First-principles data

When Mo2RuNb (Imm2) is calculated with BEEF-vdW, the density of states N(E) averaged over approximately EF ± 0.2 eV is 1.014 states/eV per atom and the average Fermi velocity is 3.688 10⁵ m/s.
When Al2Ga3N4Sb (R3m) is calculated with DFT-PBEsol (remark: doubtful), the density of states N(E) averaged over approximately EF ± 0.2 eV is 0.146 states/eV per atom.
When Ni2Gd2Si5Ge (Amm2) is calculated with PET-OMat-S (machine-learned potential) (remark: without LO-TO splitting), the highest Γ-point phonon frequency is 379 1/cm.
When MgBe2F6 (P-31m) is calculated with DFT (LDA), the CBM effective mass is 0.59 m_0.
When MoTi3Si2Ge2 (Pmm2) is calculated with DFT-r2SCAN, the density of states N(E) averaged over approximately EF ± 0.2 eV is 0.483 states/eV per atom.
We ran MACE-MPA-0 (machine-learned potential) on YLuO3 (P2_1/m) and found that its Hill-averaged shear modulus GH is 35.50 GPa, its modulus of elasticity (Hill average) is 92.64 GPa, its Poisson's ratio (Voigt–Reuss–Hill average) is 0.305, its longitudinal acoustic velocity (polycrystalline average) is 4.506 km s⁻¹, its transverse elastic wave velocity in the polycrystal is 2.387 km s⁻¹ and its elastic-constant Debye temperature TD is 311.2 K.
We ran DFT-PBEsol on Zn3Sr (R-3m) and found that its E_form is -0.19 eV atom⁻¹.
We ran DFT-PBEsol on Ge6STe5 (C2/m) and found that its density is 6.234 g cm⁻³, its mean distance to the closest neighbouring atom is 2.854 angstrom, its a-axis lattice constant is 21.31 angstrom, its unit-cell parameter b is 4.117 angstrom, its unit-cell edge length c is 7.121 angstrom and its lattice angle β of the conventional cell is 109.5 degrees.